AuCu2Zn in Pmmm was studied in GGA-PBEsol, where its ρ(300 K) equals 4.7 micro-ohm cm.
Within r2SCAN meta-GGA, InCuPdHf in F-43m is found to have a ρ(300 K) of 24.2 micro-ohm cm.
Within GGA-PBEsol, ZnPtSn in F-43m is found to have a ρ(300 K) of 8.3 micro-ohm cm.
AuScLaSi2 in I-4m2 was studied in GGA-PBEsol, where its ρ(300 K) equals 61.9 micro-ohm cm.
Zn4MoHf in F-43m was studied in GGA-PBEsol, where its ρ(300 K) equals 40.4 micro-ohm cm.
Within r2SCAN meta-GGA, MgZrRhZn in F-43m is found to have a ρ(300 K) of 35.1 micro-ohm cm.
Within GGA-PBEsol, AlIrMo4Nb2 in Pm (remark: doubtful) is found to have a ρ(300 K) of 179.5 micro-ohm cm.
GaAuCaSr in R3m was studied in GGA-PBEsol, where its ρ(300 K) equals 34.3 micro-ohm cm.
Ru2YGe2 in I4/mmm (at the lattice parameters of CaRu2Ge2) was studied in r2SCAN meta-GGA, where its ρ(300 K) equals 21.9 micro-ohm cm.
Zn3Sc in P63/mmc was studied in GGA-PBEsol, where its ρ(300 K) equals 22.3 micro-ohm cm.
In2Pd in I4/mcm was studied in GGA-PBEsol, where its ρ(300 K) equals 12.3 micro-ohm cm.
Within r2SCAN meta-GGA, Y3PTe2 in P-3m1 is found to have a ρ(300 K) of 38.0 micro-ohm cm.
Within GGA-PBEsol, TiTaSi2As2 in P4mm (at the lattice parameters of TaVSi2As2) is found to have a ρ(300 K) of 20.1 micro-ohm cm.
Nb2CSb in P63/mmc (at the lattice parameters of Hf2CSb) was studied in r2SCAN meta-GGA (remark: doubtful), where its ρ(300 K) equals 104.2 micro-ohm cm.
CuLaCa2 in P4mm was studied in r2SCAN meta-GGA, where its ρ(300 K) equals 122.6 micro-ohm cm.
ZnLaAsN in R3m was studied in r2SCAN meta-GGA, where its ρ(300 K) equals 73.3 micro-ohm cm.